DFT results

formula  symmetry  functional  elastic stiffness C44 [GPa]  elastic stiffness C55 [GPa]  elastic stiffness C66 [GPa]  elastic stiffness C15 [GPa]  elastic stiffness C25 [GPa]  elastic stiffness C35 [GPa]
monoclinic PtCa2Ge  P2_1/m  DFT (r2SCAN)  13.0  24.0  18.1  -1.8  -14.8  -6.8